Task: estimate the r2SCANh result for In3AlGa2P3Sb3 in P31m.
Answer: calculated smallest direct gap 0.760 eV

Q: What does HSE06+D3 give for Ga<sub>3</sub>Se<sub>2</sub>S in P3m1, trigonal (+1.5% biaxial strain parallel to (0001), zero out-of-plane strain)?
A: The electron effective mass is 0.22 electron masses.

Q: What does PET-OMat-S (machine-learned potential) give for Cu<sub>6</sub>MgGe in Amm2, orthorhombic?
A: The volume is 13.0 Å³ per atom.

Task: estimate the r2SCAN meta-GGA result for VWB<sub>4</sub> in Pmmm, orthorhombic (uniaxial strain ∥ [100]: +1%).
Answer: lattice constant a 3.059 Å, lattice constant b 3.114 Å, lattice constant c 5.240 Å, density 9.250 g/cm³, mean distance to the nearest neighbour 1.933 Å and shortest distance from W to its first shell of neighbours 2.356 Å

Task: estimate the DFT (PBEsol) result for KRuO<sub>3</sub> in P2<sub>1</sub>/c, monoclinic (+1% biaxial strain parallel to (001), zero out-of-plane strain).
Answer: mean in-plane stress, positive in tension 0.662 GPa

Task: estimate the DFT (PBEsol) result for Ba<sub>2</sub>SrWSe<sub>6</sub> in C2/m, monoclinic.
Answer: volume 29.2 Å³ per atom

Task: estimate the Stillinger-Weber (force field) result for Cd<sub>3</sub>Zn<sub>5</sub>Se<sub>4</sub>Te<sub>4</sub> in R3m, rhombohedral.
Answer: shear modulus (Hill average) 25.06 GPa, Young's modulus (Hill average) 65.68 GPa, elastic constant C11 94.23 GPa, elastic constant C12 42.31 GPa, elastic constant C13 37.75 GPa and elastic constant C33 96.21 GPa

Task: estimate the HSE06 hybrid DFT result for Os<sub>3</sub>Ge in P6<sub>3</sub>/mmc, hexagonal.
Answer: volume 14.0 Å³ per atom

Task: estimate the DFT (PBEsol) result for Fe<sub>6</sub>Co in R-3m, rhombohedral (at 3 GPa).
Answer: volume 10.8 Å³ per atom

Q: What does vdW-DF-cx give for TaCo<sub>5</sub>Zn<sub>4</sub> in P4/mmm, tetragonal (lattice parameters set to TaPd<sub>5</sub>Zn<sub>4</sub> values)?
A: The density of states within about 0.2 eV of the Fermi level is 1.472 states/eV per atom, the spin polarisation near the Fermi level is -59.71 % and the largest spin moment on one atom is 1.337 μB.

Q: What does HSE06 hybrid DFT give for Ru<sub>2</sub>CoAl<sub>4</sub> in R-3m, rhombohedral?
A: The volume is 14.0 Å³ per atom.

Q: What does r2SCAN+D3(BJ) give for HfZrSn<sub>2</sub>S<sub>8</sub> in P2/m, monoclinic (under +2.25% shear between [100] and [010])?
A: The energy relative to the unstrained cell is 1.544 meV/atom and the shear stress is 0.958 GPa.

Task: estimate the MS2 result for YbI2 in Pnnm.
Answer: volume 40.1 Å³ per atom

Task: estimate the DFT (PBEsol) result for Pd<sub>4</sub>Au<sub>5</sub> in I4/mmm, tetragonal.
Answer: calculated band gap 0.00 eV

Q: What does DFT-LDA give for IrPbTe4 in P2/m?
A: The calculated band gap is 0.00 eV.

Task: estimate the HSE06 hybrid DFT result for Mg<sub>3</sub>HgZnS<sub>5</sub> in R3m, rhombohedral (lattice parameters set to Cd<sub>3</sub>HgZnS<sub>5</sub> values).
Answer: calculated band gap 2.06 eV